Compound  Symmetry  Case  Method  Remark  Result
the gas-phase ligand exchange Si(CH3)3(N(CH3)2) + Si2H6 → SiH(CH3)2(N(CH3)2) + CH3SiH2SiH3  -  -  ωB97M-V//ωB97X-D3(BJ)  not checked against measurements  reaction enthalpy at 298 K 8.7 kJ/mol; Gibbs energy of reaction at 100 °C and 1 bar 0.4 kJ/mol; Gibbs energy of reaction at 200 °C and 1 bar -1.6 kJ/mol; Gibbs energy of reaction at 300 °C and 1 bar -3.5 kJ/mol; Gibbs energy of reaction at 400 °C and 1 bar -5.4 kJ/mol
otherwise hydrogen-terminated silicon (001)-(2×1) with one gallium atom just below the adsorption site  -  reaction SiH2Cl2(g) → SiH2Cl* + Cl* (dissociative adsorption) at the two atoms of one dimer (bare Si and bare Si), 2.36 nm² slab cell  transition-state theory on r2SCAN+rVV10  this method missed its lab check on barriers  log10 of the rate of crossing the barrier in s⁻¹ (from the gas at 1 Torr, per free site, 400 °C) 0.8; log10 of the rate of crossing the barrier in s⁻¹ (from the gas at 1 Torr, per free site, 600 °C) 1.1; log10 of the rate of crossing the barrier in s⁻¹ (from the gas at 1 Torr, per free site, 800 °C) 1.3; log10 of the rate of crossing the barrier in s⁻¹ (from the gas at 1 Torr, per free site, 1000 °C) 1.4; log10 of the rate constant of crossing the barrier in s⁻¹ (from the adsorbed state, 400 °C) 9.0; log10 of the rate constant of crossing the barrier in s⁻¹ (from the adsorbed state, 600 °C) 9.6
bare W(110)  -  reaction HfCp(NMe2)3 → C11H22HfN3* + H* (by C-H scission; HfCp(NMe2)3 = (cyclopentadienyl)tris(dimethylamido)hafnium) at a full inhibitor layer of benzenethiol (bound by PhSH → C6H5* + S* + ½ H2; 2.0 per nm²), 1.48 nm² cell, gas at 10 Pa  transition-state theory on optB88-vdW//r2SCAN+rVV10  not checked against measurements; a product has no bond to the surface, and might desorb; assumes that the H is carried off; with estimated vibrations  log10 of the net rate per site in s⁻¹, ignoring competing reactions (150 °C) -1.9; log10 of the net rate per site in s⁻¹, ignoring competing reactions (250 °C) -2.9; log10 of the net rate per site in s⁻¹, ignoring competing reactions (350 °C) -3.6
amorphous SiO2 with 4.1 OH per nm²  -  reaction O-[C2H6ClSi]* + HfCl4 → O-HfCl3* + [C2H6ClSi]Cl at a full inhibitor layer of dichlorodimethylsilane (bound by SiMe2Cl2 + H* → SiC2H6Cl* + HCl; 2.8 per nm²), 1.45 nm² cell, gas at 10 Pa  transition-state theory on HSE06-D3(BJ)//r2SCAN+rVV10  not checked against measurements; one patch of a glass that a learned potential made; the slab has a lower form; with estimated vibrations  log10 of the rate constant of the reaction from the adsorbed state in s⁻¹ (250 °C) -6.7
gaseous SiH2I⁻  -  singlet, anion of: iodosilyl radical  ωB97X-D3(BJ)  -  harmonic wavenumber (mode 1 of 6 in ascending order) 269 cm-1; harmonic wavenumber (mode 2 of 6 in ascending order) 646 cm-1; harmonic wavenumber (mode 3 of 6 in ascending order) 687 cm-1; harmonic wavenumber (mode 4 of 6 in ascending order) 982 cm-1; harmonic wavenumber (mode 5 of 6 in ascending order) 1981 cm-1; harmonic wavenumber (mode 6 of 6 in ascending order) 1990 cm-1
gas-phase dissociative electron attachment e⁻ + AlMeCl → AlCl⁻ + CH3  -  -  PBE0-D3(BJ)//ωB97X-D3(BJ)  not checked against measurements  thermochemical threshold energy at 0 K 1.29 eV
cubic AlNi  Pm-3m  (5 -1 1) facet, unreconstructed, vicinal to Al-ended (100), third lowest-energy edge termination in PBEsol at midway chemical potentials, whose least coordinated atom is Al with 4 neighbours, with 1 more Al atom per period than the crystal and its terraces would have  GGA-PBEsol  not checked against measurements  surface energy (chemical potentials midway between the pure elements' limits) 2.59 J/m²
P substituted for Si at the Σ3 (112)[1-10] STGB in cubic fluorite-type CoSi2  -  1 solute atom per 1.04 nm²  RPBE  not checked against measurements  segregation energy from a substitutional site in bulk CoSi2 (negative if bound) (most stable site) -0.03 eV
β-Si3N4  -  O_{N} defect, nitrogen site having 3 silicon neighbours, mean distance 1.74 Å, excess of spin-up over spin-down worth 1 μB at charge -2 and 0 μB at charge -3, charge -3 relaxed to a metastable form  HSE06  it has rearranged away from the named sites; one charge is never the lowest (negative U); such energies were too low in their lab check  vertical photoionization energy (electron release from charge -3) 1.91 eV; vertical emission energy if radiative (hole capture at charge -3) 3.86 eV
first activated complex formed when an aqueous OH⁻ ion breaks the silicon–oxygen bond of the SiO2 model compound Si(OSiH3)2(OCH3)-OSiH3  -  3 further explicit waters, etchant at 1 mol/L, associative path; at this point: Si-O forms  ωB97M-V/SMD//B3LYP-D4  -  Si-O Wiberg bond order (bond to the leaving group) 0.72; intrinsic atomic orbital charge on the central Si 1.89 e; intrinsic atomic orbital charge on the leaving O -1.01 e; Si-O Wiberg bond order (forming bond) 0.18
B20 RuSi  -  Te_{Si} defect, μ_i = μ_i(pure element) for every species  r2SCAN with HSE06 band edges  an unsure finite-size correction; not checked against measurements  formation energy with Fermi level in mid gap 3.32 eV; most stable charge with Fermi level in mid gap 2 e
Mo self-diffusion along the coincidence interface of Mo(110) with N-terminated WC-type TaN(0001)  -  near-coincidence 15:14 cell, rotated through 0.4°, TaN layer under 1.4% and -0.7% in-plane strain  RPBE  the same calculation in r2SCAN missed its lab check; an idealized interface  activation energy including any defect formation (along [-111]) 3.78 eV; activation energy including any defect formation (along [1-12]) 3.05 eV
gas-phase reaction SiH3(NEt2) → SiH2 + HNEt2  -  -  PBE0-D3(BJ)  -  magnitude of the transition state's imaginary frequency 1542 cm-1; Si-H distance in the transition state (breaking bond) 1.602 Å; Si-N distance in the transition state (breaking bond) 1.878 Å; N-H distance in the transition state (forming bond) 1.407 Å
isolated neutral Al–Cu diatomic system  -  lowest-energy electronic state found  scalar-relativistic r2SCAN  -  energy of the next electron configuration found above the lowest (0.5 Å apart) 0.43 eV; energy of the next electron configuration found above the lowest (0.6 Å apart) 0.56 eV; energy of the next electron configuration found above the lowest (0.7 Å apart) 0.56 eV; energy of the next electron configuration found above the lowest (0.8 Å apart) 0.23 eV; energy of the next electron configuration found above the lowest (0.9 Å apart) 0.43 eV; energy of the next electron configuration found above the lowest (1 Å apart) 0.02 eV
the reactant complex of the gas-phase reaction MoO2Br2 + Si(OH)2(OSiH3)2 → MoO(OSi(OH)(OSiH3)2)(OH)Br2  -  singlet; second reactant: a molecular model of a geminal silanol; surface modeled: silica  PBE0-D3(BJ)//ωB97X-D3(BJ)  not checked against measurements  enthalpy at 298 K relative to the separated reactants -41.6 kJ/mol
wurtzite Al0.67Sc0.33N doped with Si (18.8% of cation sites), charge-compensated by cation vacancies (6.25% of cation sites)  -  fully relaxed, single Al20Sc16Si9N48 SQS  HSE06  the same calculation in r2SCAN+rVV10 missed its lab check  optical permittivity perpendicular to c 4.79; optical permittivity along c 4.94
the gas-phase dissociative ionization e⁻ + SnCl2(CO) → SnCl2 + CO⁺ + 2 e⁻  -  -  CCSD(T)//ωB97X-D3(BJ)  not checked against measurements  thermochemical threshold energy at 0 K 14.16 eV
a-InGaZnO (In:Ga:Zn = 1:3:6) with one O atom replaced by F  -  mean over sites, Fermi level at the conduction band minimum, against ½F2 and ½O2  HISS  a learned potential made the glass; not checked against measurements  formation energy (charge +1) -0.16 eV
2H-WS2  P6_3/mmc  nearest-neighbor Cl_{S}–N_{S} pair, 2H polytype, at the measured lattice, charge 0, atom: Cl with 3 W at 2.52 Å, 1 N at 2.77 Å and 6 S at 3.16 to 3.17 Å, part of the defect  r²SCAN  -  Bader charge of Cl (ground state) -0.51 e
H3O⁺-mediated hydrolysis of the Si–C bond of the SiC or SiCO model cluster Si(OH)3-CH2SiH3 in water  -  4 additional explicit water molecules, 1 M etchant, direct pathway without adduct formation  LC-ωPBE-D3(BJ)/SMD//B3LYP-D4  this method missed its lab check; probably too high, as the hydronium must stay beside the bond  Gibbs energy barrier at 25 °C (largest rise from the reactants or any minimum reached first) 162.3 kJ/mol; log10 of the Eyring rate per bond in s⁻¹ (25 °C, 1 mol/L of etchant) -15.6
one N atom replacing one O atom in amorphous In-Zn oxide (In:Zn atomic ratio 1:1)  -  O site with d(O–Zn) = 1.93 Å and d(O–In) = 2.11, 2.13, 2.62 Å in the defect-free cell  HSE06  a learned potential made the glass; not checked against measurements, and a related check on crystals missed; one site in one model  reaction energy of filling the O vacancy (negative if favourable) (from ½N2, charge 0 when empty and -1 when filled, Fermi level at the conduction band minimum) 0.88 eV; reaction energy of filling the O vacancy (negative if favourable) (from ½N2, charge +2 when empty and -1 when filled, Fermi level at the conduction band minimum) 0.91 eV
hydrogenated amorphous silicon carbonitride (SiCN:H) with 39% H (modelled as Si36N22C28H54)  -  reaction Si-CH3 + HCl → Si-Cl + CH4 of one molecule with one Si-CH3 bond, at one 1.86 Å bond picked as typical, with the attacked Si bonded to 2 N and 2 C, and the leaving C to 3 H and 1 Si at angles of 110°, 110° and 113° to the bond, before the molecule comes  r2SCAN+rVV10  the glass is a bond-switching model  Bader charge of the attacked Si 2.97 e; Bader charge of the leaving C -0.70 e
gas-phase reaction GaH2(NEt2) → GaH + HNEt2  -  -  transition-state theory on r2SCAN-D4//PBE0-D3(BJ)  not checked against measurements  log10 of the high-pressure rate constant in s⁻¹ (200 °C) -11.4; log10 of the high-pressure rate constant in s⁻¹ (300 °C) -7.1; log10 of the high-pressure rate constant in s⁻¹ (400 °C) -4.0
a-Ta2O5 with a surface OH coverage of 4.7 per nm²  -  reaction [C2H5O]* + HfCl4 → Cl* + [C2H5O]HfCl3 at a full inhibitor layer of ethanol (bound by EtOH + OH* → C2H5O* + H2O; 4.7 per nm²), lateral cell area: 1.27 nm²  ωB97M-V//r2SCAN+rVV10  not checked against measurements; from a constrained structure, not a true saddle; one patch of a glass that a learned potential made; the products lie above the transition state; the slab has a lower form; the top may be a constrained point on the way into the layer  transition-state energy (relative to the separated reactants) -0.43 eV
A15 GaNb3  Pm-3n  r²SCAN geometry  GGA-PBEsol  the lattice has imaginary phonons at 295 K in one or more functionals  product ρλ of resistivity and mean free path (constant mean free path) 7.38 ×10⁻¹⁶ Ω m²
gaseous TaClBr4  -  name: tetrabromochlorotantalum  ωB97M-V//ωB97X-D3(BJ)  -  Br 4p share of the orbital emptied by vertical ionization 98 %; root-mean-square radius of the orbital emptied by vertical ionization 2.2 Å
zinc-blende InP  F-43m  Sb_{In} defect, with 1 × 10²⁰ cm⁻³ of charge-neutral defects  PBEsol (partly with r2SCAN force constants) + T-matrix and Boltzmann transport  the same calculation in r2SCAN missed its lab check; from a small supercell, whose images affect the defect strongly; the force constants are rough  lattice thermal conductivity at 300 K (with only the defect's mass change) 50.3 W/(m K); lattice thermal conductivity at 300 K (with only the defect's force-constant change) 15.3 W/(m K)
SrCu4As2  R-3m  r2SCAN structure  r2SCAN + Boltzmann transport with a constant relaxation time  this method missed its lab check on Hall coefficients for a constant mean free path  ordinary weak-field Hall coefficient at 295 K (negative if electron-like) (field along a) -9.15 ×10⁻¹⁰ m³/C; ordinary weak-field Hall coefficient at 295 K (negative if electron-like) (field along c) 12.8 ×10⁻¹⁰ m³/C; ordinary weak-field Hall coefficient at 295 K (negative if electron-like) (averaged over directions) -1.85 ×10⁻¹⁰ m³/C
gaseous TaCl4(NEt2)  -  name: tetrachloro(diethylamido)tantalum  binary-encounter-Bethe (BEB) theory on Hartree-Fock orbitals with an ωB97M-V threshold  not checked against measurements; Hartree-Fock's electronic state may differ from DFT's  peak total electron-impact ionization cross section 27.6 Å²; electron energy at the peak of the ionization cross section 75 eV
clean Cu(111) surface  -  Al atom (bonded to 3 Cl, and to 3 Cu of the surface) of intact adsorbed AlCl3, θ = 1.14 nm⁻²  RPBE ΔSCF on r2SCAN+rVV10 geometries  not checked against measurements  core-level Al 2p3/2 binding-energy shift (relative to Al bonded to 3 Cl in gaseous AlCl3, after adding the adsorbate-free surface's work function) -3.93 eV
dissociation of adsorbed CO into adsorbed C and O atoms on the N/Ti-terminated TiN(100) surface  -  -  harmonic transition-state theory on rev-vdW-DF2  this method missed its lab check on barriers  log10 of the forward rate constant in s⁻¹ (200 °C) -5.4; log10 of the forward rate constant in s⁻¹ (300 °C) -2.5; log10 of the forward rate constant in s⁻¹ (400 °C) -0.4; log10 of the backward rate constant in s⁻¹ (300 °C, per site at unit coverages) 4.1; log10 of the reaction probability per collision from the gas (300 °C) -10.8
splitting of a free RhS2 molecule into neutral RhS and S fragments  -  -  CCSD(T)//ωB97X-D3(BJ)  not checked against measurements; some of this molecule's thresholds have a large triples correction; a ground state's spin is unsure; a species has a lower, rearranged form  bond dissociation energy at 0 K 3.25 eV